{"formula": "glassy InGaZnO4", "case": "O atom (bonded to 1 In, 2 Ga and 1 Zn; to 1 In and 2 Ga without the defect; 2.91 Å from the defect) at interstitial H (charge -1; as H on metal; nearest metals Zn at 1.7 Å, In at 1.9 Å, Zn at 2.7 Å, In at 2.9 Å and Ga at 3.3 Å)", "xc": "r2SCAN", "remark": "such values missed their lab check; a learned potential made the glass; usually not the lowest form at this charge; includes a lasting rearrangement of the glass", "quadrupole coupling C_Q of ¹⁷O [MHz]": 4.04, "field-gradient asymmetry η": 0.48}
{"formula": "pristine Mo(110)", "case": "MoCl5 adsorbed on a full inhibitor layer of acetic acid (bound by AcOH → C2H3O* + O* + ½ H2; 3.9 per nm²), A = 1.54 nm² per cell", "xc": "transition-state theory on rev-vdW-DF2//r2SCAN+rVV10", "remark": "not checked against measurements; with estimated vibrations", "Arrhenius activation energy of molecular desorption (400 °C) [eV]": 1.64, "log10 of the rate constant of molecular desorption in s⁻¹ (250 °C)": 2.2, "log10 of the rate constant of molecular desorption in s⁻¹ (400 °C)": 5.8, "log10 of the rate constant of molecular desorption in s⁻¹ (550 °C)": 8.0}